DFT results

crystal, space group, theory, heat of formation [eV per atom]
orthorhombic Ti2NbSi, Cmcm, PBEsol, -0.51
monoclinic Hg2As3Br, C2/c, r2SCAN, -0.21